[HSE06 hybrid DFT] N3S4O2F (No. 14): calculated band gap = 2.96 eV
[HSE06 hybrid DFT] PbNbF6 (No. 166): calculated band gap = 2.23 eV
[HSE06 hybrid DFT] Ba2AgP (No. 225): calculated band gap = 0.61 eV
[HSE06 hybrid DFT] MnGe2O6 (No. 60): calculated band gap = 3.27 eV
[r2SCAN+rVV10] Ca15GeSe6S10 (No. 229): calculated band gap = 2.34 eV
[HSEsol] Ga4SnSb2Te (No. 121): calculated band gap = 0.81 eV
[HSE06 hybrid DFT] K4Li4Mo3Se7 (No. 225): calculated band gap = 1.40 eV
[HSE06 hybrid DFT] Y7Ta9O33 (No. 8): calculated band gap = 4.65 eV
[HSE06+D3] InAl3S6 (No. 160): calculated band gap = 2.51 eV
[HSE06 hybrid DFT] Cs7Rb2Ag3As2I6 (No. 166): calculated band gap = 2.32 eV
[HSE06 hybrid DFT] CsSbN2 (No. 61): calculated band gap = 2.47 eV
[G0W0 with spin-orbit coupling] Cd5Te4S (No. 160): calculated band gap = 1.11 eV
[HSE06 hybrid DFT] MgZnBe2Te4 (No. 4): calculated band gap = 2.80 eV
[GW (G0W0@r2SCAN)] Zn16RuSi15N32 (No. 1), start: r²SCAN: calculated band gap = 2.65 eV
[r2SCAN meta-GGA] Cu3Al7O12 (No. 162): calculated band gap = 2.72 eV
[HSE06 hybrid DFT] K3NaMgCl6 (R-3c): calculated band gap = 6.64 eV
[r2SCAN meta-GGA] BeS (beryllium sulphide) (No. 9): calculated band gap = 2.75 eV; vs measured: BeS (F-43m): band gap = 5.5 eV
[HSE06 hybrid DFT] In3AlAs4 (Amm2): calculated band gap = 0.84 eV
[G0W0 with spin-orbit coupling] CdAl12Sn5O24 (No. 6): calculated band gap = 4.78 eV
[r2SCAN meta-GGA] KAcN2H2 (No. 8): calculated band gap = 2.15 eV
[HSE06 hybrid DFT] Tl2CdO2 (No. 166): calculated band gap = 1.15 eV
[HSE06 hybrid DFT] Si(SO4)2 (No. 14): calculated band gap = 6.74 eV
[HSE06 hybrid DFT] CaTh4(AsO4)6 (No. 5): calculated band gap = 5.82 eV
[DD-r2SCANH with spin-orbit coupling] Cu2Mg10Zn13Te24 (No. 6): calculated band gap = 2.45 eV
[G0W0 with spin-orbit coupling] irarsite (IrAsS) (P213): calculated band gap = 2.16 eV
[r2SCAN+rVV10] CuHgBe2GaTe5 (P21): calculated band gap = 1.05 eV
[HSE06 hybrid DFT] GeAs4Te7 (No. 164): calculated band gap = 0.52 eV
[HSE06+D3] LuBiO4 (P4/nbm): calculated band gap = 2.40 eV
[DFT (PBEsol)] OsSb2Se (P21/c): calculated band gap = 0.00 eV
[HSE06 hybrid DFT] Gd2YMg2Si3O11N (No. 82): calculated band gap = 3.55 eV
[HSE06 hybrid DFT] cinnabar-type HgSe (P3221): calculated band gap = 1.80 eV; vs measured: HgSe (F-43m): band gap = 0.0 eV (zero-gap material)
[r2SCAN meta-GGA] Sr4In (No. 14): calculated band gap = 0.00 eV